Formula	Symmetry	Theory	Real part of the dielectric function at 633 nm	Imaginary part of the dielectric function at 633 nm
BaCu₂Pd₃	P6/mmm	r2SCAN	3.0	21
Y4ZrAl5	P4/mmm	r2SCAN	-1.6	30